Relaxed structures from a DFT study of Ni on In's site at the perfect screw dislocation in InP (F-43m)

They can include metastable forms and reference structures, such as a clean host or a free molecule. Learned potentials proposed many of the starting structures, and made any amorphous part.

The defect in the dipole's cell (In287NiP288, charge -1), relaxed in r2SCAN:
576
Lattice="22.1075 -20.4519 2.0873 21.4886 20.4519 -2.0897 0 0 16.707" pbc="T T T"
In 31.323 10.645 -1.032
P 14.399 9.72 -0.792
P 28.899 9.847 -0.805
In 14.393 7.165 -0.699
P 26.496 6.443 -0.618
P 21.651 9.807 -0.574
In 16.804 10.594 -0.637
In 24.061 10.678 -0.622
P 16.8 13.15 -0.607
In 26.462 14.11 -0.649
P 19.256 6.376 -0.541
In 21.664 7.248 -0.527
P 24.051 13.238 -0.549
In 19.203 14.026 -0.515
In 19.289 3.823 -0.38
P 19.18 16.579 -0.356
In 21.577 17.464 -0.334
In 17.115 0.405 -0.039
In 42.349 0.417 0.019
P 21.486 20.009 -0.035
In 6.018 0.498 0.104
P 29.369 -0.321 0.178
P 26.806 -3.777 0.428
In 14.707 -3.073 0.414
P 5.915 3.037 0.414
In 37.365 3.738 0.431
In 29.226 -2.84 0.555
P 34.965 2.833 0.587
P 12.353 -4.045 0.737
In 8.325 3.847 0.679
In 12.288 -6.563 0.815
P 8.329 6.413 0.786
P 31.623 -7.213 0.868
In 32.539 7.212 0.89
P 10.749 9.775 1.024
P 32.548 9.78 1.017
In 30.136 3.814 1.129
In 10.747 7.211 1.135
P 9.84 -7.246 1.177
In 34.011 -6.329 1.22
P 30.128 6.402 1.215
In 13.169 10.598 1.248
P 33.96 -3.734 1.292
In 27.695 10.703 1.311
P 13.235 2.888 1.383
P 15.619 6.335 1.424
P 27.696 13.267 1.405
P 11.156 -0.613 1.522
In 18.029 7.203 1.531
In 25.285 7.28 1.476
P 18.02 9.761 1.466
P 25.28 9.842 1.455
In 20.428 10.633 1.516
In 15.571 14.012 1.461
P 4.944 -3.782 1.635
In 36.396 -2.997 1.626
In 7.343 -2.876 1.558
P 27.727 3.036 1.598
In 15.633 3.777 1.588
P 22.877 6.406 1.569
P 20.416 13.191 1.57
In 22.822 14.065 1.559
P 20.5 2.966 1.74
In 22.902 3.847 1.721
P 22.789 16.619 1.735
P 36.182 -0.448 1.922
In 27.758 0.481 1.92
In 13.467 0.38 2.008
P 18.219 -0.465 2.116
P 25.382 -0.416 2.088
In 20.617 0.421 2.062
In 38.635 0.385 2.068
In 2.376 0.456 2.076
P 7.238 -0.355 2.168
P 20.796 -17.486 2.396
In 23.196 -16.6 2.407
P 23.119 -3.833 2.402
In 18.294 -3.015 2.388
In 25.529 -2.954 2.449
P 15.892 -3.894 2.527
P 38.628 2.926 2.483
In 4.713 3.875 2.519
P 23.175 -14.046 2.561
In 18.315 -13.265 2.599
In 25.583 -13.176 2.643
In 20.732 -9.824 2.613
P 20.731 -7.265 2.561
In 23.139 -6.386 2.571
P 15.906 -14.143 2.699
P 18.324 -10.702 2.664
P 25.586 -10.617 2.674
P 28.003 -7.184 2.733
In 15.896 -6.45 2.663
In 11.041 -3.02 2.696
In 27.995 -9.741 2.819
P 30.46 -3.791 2.762
P 9.555 3.122 2.84
In 33.806 3.747 2.776
In 13.482 -9.864 2.875
P 13.491 -7.306 2.917
In 30.431 -6.355 2.937
P 33.765 6.322 2.931
In 9.486 0.587 3.089
In 31.329 10.662 3.139
P 35.274 -7.296 3.286
In 8.628 -6.331 3.309
P 31.334 3.111 3.307
P 11.985 6.343 3.276
In 28.914 7.265 3.318
In 11.992 3.772 3.396
P 14.381 9.76 3.382
P 28.91 9.834 3.368
P 8.665 -3.756 3.511
In 32.828 -3.087 3.522
In 14.395 7.197 3.478
In 16.796 10.609 3.537
In 26.458 14.1 3.523
P 19.245 6.356 3.636
P 26.499 6.437 3.56
In 21.653 7.236 3.65
P 21.645 9.795 3.603
In 24.054 10.67 3.554
P 16.785 13.168 3.562
P 24.048 13.228 3.626
P 37.667 -3.883 3.676
P 16.858 2.917 3.725
In 26.516 3.879 3.682
In 19.194 14.037 3.66
In 40.067 -3.01 3.824
In 3.701 -2.949 3.769
P 24.116 3.003 3.828
In 19.268 3.798 3.801
P 19.162 16.593 3.821
In 21.564 17.475 3.847
In 31.055 0.734 3.962
P 39.975 -0.461 4.087
In 16.909 0.38 4.141
In 42.371 0.42 4.149
In 24.197 0.458 4.145
P 21.455 20.021 4.149
P 3.533 -0.414 4.154
P 21.817 -0.443 4.171
P 28.877 -0.439 4.153
In 35.268 0.399 4.201
In 5.906 0.455 4.244
P 14.468 -0.489 4.253
P 24.419 -17.45 4.475
In 19.55 -16.654 4.504
P 19.504 -3.874 4.487
In 21.905 -2.99 4.466
In 19.52 -6.429 4.645
P 26.738 -3.798 4.607
In 14.64 -3.035 4.588
P 5.941 3.017 4.593
In 37.42 3.777 4.629
P 19.542 -14.094 4.671
P 26.798 -14.022 4.738
In 21.95 -13.215 4.655
P 21.95 -10.656 4.704
In 24.361 -9.784 4.749
P 17.116 -7.306 4.737
P 24.355 -7.226 4.683
In 29.159 -2.962 4.746
In 14.694 -13.294 4.821
In 17.112 -9.864 4.765
In 26.767 -6.354 4.788
P 32.985 -0.666 4.788
P 35.017 2.896 4.824
In 29.207 -13.174 4.928
P 14.707 -10.736 4.92
P 29.207 -10.62 4.925
P 12.197 -3.779 4.886
In 8.325 3.96 4.902
In 12.231 -6.374 4.983
P 8.315 6.491 4.978
P 31.642 -7.272 5.065
In 32.553 7.206 5.068
In 31.632 -9.825 5.168
P 10.755 9.776 5.213
P 32.544 9.774 5.186
In 10.755 7.217 5.315
P 9.833 -7.22 5.357
In 34.088 -6.576 5.404
P 30.123 6.434 5.404
P 34.153 -4.054 5.492
In 30.093 3.887 5.509
In 13.176 10.584 5.47
In 27.684 10.694 5.473
P 13.218 2.824 5.595
P 15.61 6.312 5.594
P 18.015 9.756 5.634
P 25.273 9.834 5.63
P 27.678 13.253 5.581
In 7.365 -2.923 5.71
P 22.872 6.405 5.746
In 18.02 7.194 5.705
In 25.279 7.274 5.653
In 20.425 10.633 5.689
P 20.417 13.193 5.739
In 15.582 13.989 5.662
In 22.825 14.072 5.73
P 4.951 -3.798 5.806
In 36.504 -3.073 5.803
P 27.701 3.023 5.798
In 15.62 3.746 5.775
P 20.501 2.964 5.915
In 22.902 3.849 5.902
P 22.8 16.629 5.903
In 9.464 0.547 6.042
P 18.204 -0.48 6.217
P 36.558 -0.531 6.165
In 20.589 0.417 6.212
In 27.738 0.488 6.227
P 7.121 -0.416 6.298
P 25.361 -0.41 6.283
In 38.893 0.4 6.255
In 2.362 0.456 6.286
In 13.37 0.342 6.442
In 18.274 -3.025 6.548
P 20.793 -17.487 6.562
In 23.193 -16.607 6.575
P 23.109 -3.833 6.59
P 23.176 -14.051 6.734
P 20.729 -7.262 6.746
P 15.876 -3.91 6.659
In 25.513 -2.949 6.655
P 38.678 2.927 6.662
In 4.709 3.875 6.67
In 18.326 -13.251 6.778
In 25.584 -13.179 6.821
P 18.326 -10.691 6.849
P 25.579 -10.624 6.85
In 20.735 -9.82 6.794
In 15.89 -6.465 6.822
In 23.138 -6.388 6.756
P 15.918 -14.116 6.891
P 27.986 -7.215 6.906
P 30.419 -3.83 6.913
In 13.477 -9.869 7.012
In 27.993 -9.772 6.993
P 13.476 -7.309 7.013
P 32.964 -0.655 7.033
P 9.543 2.982 6.97
In 33.727 3.77 7.012
In 30.408 -6.388 7.098
In 11.047 -3.129 7.129
P 33.762 6.341 7.121
In 31.322 10.641 7.318
In 8.607 -6.354 7.499
In 32.854 -3.174 7.476
P 31.33 2.952 7.533
In 11.943 3.767 7.55
P 11.971 6.331 7.451
In 28.89 7.296 7.51
P 28.895 9.848 7.538
P 35.281 -7.315 7.559
P 11.16 -0.613 7.613
P 14.4 9.714 7.565
P 8.616 -3.794 7.724
P 26.489 6.431 7.737
In 14.394 7.159 7.656
In 16.805 10.589 7.718
In 24.057 10.68 7.73
In 26.459 14.112 7.699
P 19.254 6.374 7.814
In 21.662 7.246 7.83
P 21.648 9.806 7.779
P 16.802 13.145 7.75
P 24.048 13.24 7.804
In 19.204 14.025 7.84
P 37.675 -3.91 7.911
In 3.714 -2.933 7.937
P 16.893 2.931 7.909
In 26.508 3.874 7.904
In 40.068 -3.022 8.026
P 24.105 3.001 8.013
In 19.291 3.82 7.981
P 19.182 16.579 8.004
In 21.578 17.466 8.023
In 35.168 0.342 8.151
P 3.612 -0.395 8.333
P 28.92 -0.419 8.326
In 17.122 0.404 8.327
In 24.153 0.455 8.34
P 21.483 20.011 8.329
P 14.785 -0.533 8.41
P 39.994 -0.478 8.356
P 21.764 -0.437 8.353
In 42.374 0.42 8.369
In 6.015 0.497 8.458
In 21.881 -2.984 8.646
In 31.271 0.542 8.593
P 24.412 -17.446 8.652
In 19.584 -16.633 8.685
P 19.477 -3.866 8.662
P 19.557 -14.081 8.847
In 21.962 -13.209 8.83
In 19.506 -6.422 8.824
P 26.747 -3.806 8.783
In 14.708 -3.075 8.77
P 5.913 3.036 8.768
In 37.405 3.747 8.789
P 26.801 -14.02 8.916
P 21.956 -10.653 8.881
In 17.101 -9.853 8.946
In 24.365 -9.782 8.928
P 17.097 -7.292 8.917
P 24.359 -7.227 8.861
In 29.159 -2.927 8.909
In 14.69 -13.265 9.008
In 26.771 -6.359 8.966
P 35.005 2.828 8.964
In 8.324 3.845 9.033
In 29.204 -13.151 9.139
P 14.684 -10.698 9.098
P 29.211 -10.599 9.117
P 12.354 -4.046 9.091
P 8.328 6.41 9.141
P 31.634 -7.237 9.239
In 12.288 -6.565 9.168
In 31.641 -9.801 9.349
In 32.552 7.227 9.262
P 10.75 9.767 9.386
P 32.551 9.792 9.372
P 9.839 -7.25 9.528
In 10.746 7.204 9.493
In 34.038 -6.402 9.598
In 30.132 3.944 9.626
P 30.115 6.485 9.571
In 13.173 10.582 9.614
P 34.012 -3.82 9.691
P 13.236 2.887 9.739
In 27.689 10.712 9.655
P 15.619 6.335 9.781
In 25.283 7.283 9.835
P 18.019 9.761 9.823
P 25.278 9.844 9.804
P 27.695 13.274 9.752
In 15.577 13.999 9.825
In 7.342 -2.876 9.911
P 11.157 -0.613 9.875
In 15.634 3.777 9.944
P 22.877 6.405 9.925
In 18.029 7.203 9.886
In 20.427 10.634 9.871
P 20.415 13.191 9.926
In 22.821 14.067 9.913
P 4.942 -3.78 9.987
In 36.44 -3.04 9.985
P 27.746 3.016 9.971
P 20.506 2.965 10.102
In 22.908 3.846 10.098
P 22.787 16.62 10.093
P 36.276 -0.496 10.319
In 13.468 0.38 10.364
In 38.701 0.385 10.432
In 2.373 0.457 10.434
In 27.724 0.457 10.391
P 18.23 -0.462 10.487
P 7.236 -0.354 10.522
P 25.348 -0.411 10.457
In 20.631 0.423 10.462
P 20.804 -17.484 10.748
In 23.203 -16.597 10.76
P 23.105 -3.833 10.757
In 18.296 -3.013 10.752
In 25.509 -2.948 10.824
P 38.648 2.925 10.841
P 23.178 -14.043 10.915
P 20.728 -7.265 10.915
In 23.135 -6.385 10.929
P 15.894 -3.891 10.884
In 4.712 3.877 10.874
In 18.324 -13.261 10.954
In 25.585 -13.174 10.998
P 18.325 -10.699 11.018
P 25.587 -10.614 11.029
In 20.733 -9.823 10.968
In 15.898 -6.447 11.02
In 11.042 -3.018 11.05
P 15.915 -14.137 11.055
P 28.003 -7.181 11.088
P 30.463 -3.761 11.08
In 13.486 -9.857 11.233
In 27.995 -9.738 11.175
P 9.554 3.122 11.194
In 33.78 3.766 11.171
P 13.493 -7.3 11.272
In 30.425 -6.328 11.277
P 33.785 6.344 11.292
In 9.485 0.586 11.441
In 31.309 0.595 11.512
In 31.332 10.676 11.496
P 11.985 6.342 11.633
P 35.283 -7.318 11.673
In 8.629 -6.329 11.66
P 31.346 3.141 11.695
In 28.899 7.313 11.695
P 14.382 9.758 11.749
P 28.905 9.871 11.718
In 11.991 3.772 11.751
In 14.395 7.196 11.837
P 8.666 -3.754 11.862
In 32.853 -3.009 11.851
P 26.5 6.441 11.911
In 16.797 10.608 11.896
In 24.056 10.672 11.907
P 16.785 13.166 11.929
In 26.46 14.099 11.876
P 19.246 6.359 11.991
In 21.655 7.238 12.006
P 21.647 9.797 11.956
P 24.05 13.23 11.979
In 19.192 14.036 12.019
P 37.673 -3.901 12.054
In 3.7 -2.949 12.124
P 16.86 2.919 12.08
In 26.539 3.878 12.056
In 40.066 -3.015 12.188
P 24.138 2.999 12.192
In 19.269 3.801 12.159
P 19.159 16.591 12.186
In 21.559 17.474 12.206
P 29.073 -0.338 12.446
P 39.969 -0.468 12.478
P 3.53 -0.414 12.512
In 16.911 0.383 12.503
In 42.362 0.418 12.518
P 21.45 20.02 12.514
P 14.469 -0.486 12.61
P 21.889 -0.423 12.556
In 35.262 0.372 12.556
In 5.904 0.456 12.599
In 24.303 0.458 12.598
P 24.419 -17.449 12.831
P 19.521 -3.863 12.845
In 21.924 -2.972 12.837
In 19.565 -16.648 12.859
In 14.643 -3.031 12.945
P 5.94 3.019 12.947
P 19.549 -14.089 13.026
In 21.956 -13.208 13.01
P 24.363 -7.213 13.035
In 19.531 -6.418 13.003
P 26.753 -3.771 12.951
In 29.159 -2.863 13.044
P 32.974 -0.64 12.984
In 37.416 3.774 12.983
P 26.798 -14.021 13.093
P 21.955 -10.649 13.058
In 17.122 -9.853 13.122
In 24.365 -9.772 13.103
P 17.126 -7.296 13.092
In 26.772 -6.326 13.141
In 14.709 -13.28 13.182
P 12.2 -3.772 13.24
P 35.031 2.883 13.175
In 29.207 -13.17 13.282
P 14.718 -10.723 13.275
P 29.206 -10.617 13.279
In 12.235 -6.367 13.338
In 8.324 3.963 13.255
P 8.315 6.495 13.331
P 31.63 -7.252 13.408
In 32.556 7.233 13.428
In 31.627 -9.805 13.516
P 32.554 9.799 13.539
P 10.75 9.789 13.561
P 9.835 -7.207 13.71
In 10.754 7.228 13.666
In 34.071 -6.541 13.767
P 34.117 -4.031 13.848
P 30.126 6.491 13.75
In 13.168 10.602 13.827
In 27.686 10.698 13.839
P 13.217 2.826 13.949
In 30.135 3.944 13.861
P 27.68 13.257 13.938
P 15.611 6.314 13.95
In 25.286 7.279 14.007
P 18.019 9.756 13.991
P 25.275 9.839 13.983
In 20.428 10.633 14.043
In 15.57 14.004 14.019
In 7.366 -2.922 14.063
P 27.748 3.049 14.143
In 15.619 3.749 14.129
P 22.877 6.408 14.098
In 18.021 7.195 14.06
P 20.421 13.192 14.094
In 22.829 14.07 14.085
P 4.953 -3.798 14.159
In 36.464 -3.069 14.157
P 20.506 2.967 14.268
In 22.91 3.852 14.252
P 22.803 16.627 14.256
In 9.463 0.55 14.395
P 18.221 -0.474 14.571
P 36.486 -0.543 14.567
P 7.121 -0.415 14.65
In 20.611 0.419 14.57
In 38.821 0.388 14.634
In 2.357 0.456 14.644
P 25.65 -0.33 14.672
In 28.197 0.551 14.687
In 13.363 0.344 14.794
P 20.792 -17.488 14.922
In 23.192 -16.606 14.932
P 23.165 -3.798 14.945
In 18.284 -3.018 14.904
P 15.885 -3.902 15.014
In 25.576 -2.876 15.017
P 38.665 2.924 15.022
In 4.708 3.876 15.024
P 23.177 -14.05 15.09
In 18.331 -13.245 15.134
In 20.745 -9.805 15.149
P 20.751 -7.245 15.1
In 23.162 -6.357 15.111
P 15.926 -14.115 15.247
In 25.584 -13.175 15.176
P 18.337 -10.683 15.203
P 25.58 -10.619 15.203
In 15.898 -6.457 15.177
P 30.388 -3.794 15.218
P 32.598 -0.456 15.248
In 27.992 -9.759 15.345
P 27.985 -7.206 15.253
P 9.543 2.985 15.323
In 33.652 3.758 15.335
In 13.486 -9.855 15.367
P 13.484 -7.297 15.367
In 30.394 -6.336 15.431
In 11.047 -3.127 15.482
P 33.762 6.34 15.467
In 32.79 -2.969 15.746
P 31.303 2.832 15.784
P 11.97 6.337 15.801
P 35.268 -7.296 15.916
In 8.608 -6.351 15.855
Ni 30.933 0.708 15.897
In 11.942 3.772 15.901
In 28.909 7.29 15.88
P 11.156 -0.611 15.967
P 8.616 -3.791 16.078
In 26.513 3.883 16.212
P 37.649 -3.898 16.271
In 3.717 -2.935 16.291
P 16.891 2.933 16.259
In 40.043 -3.022 16.382
In 34.881 0.318 16.447
P 24.113 3.001 16.357
In 24.238 0.446 16.639
P 39.966 -0.479 16.72
P 3.617 -0.396 16.685
P 21.822 -0.425 16.691
P 14.78 -0.532 16.759
P 24.411 -17.447 17.008
In 19.57 -16.638 17.041
P 19.497 -3.858 17.013
In 21.904 -2.973 16.991
P 19.555 -14.083 17.202
In 21.96 -13.207 17.184
P 21.961 -10.65 17.235
P 24.375 -7.215 17.215
In 19.517 -6.415 17.175
P 26.802 -14.018 17.269
In 17.105 -9.848 17.299
In 24.369 -9.772 17.281
P 17.107 -7.287 17.269
In 26.787 -6.328 17.313
In 14.683 -13.265 17.359
P 14.69 -10.695 17.45
In 29.205 -13.145 17.492
P 29.213 -10.592 17.466
In 31.64 -9.778 17.694
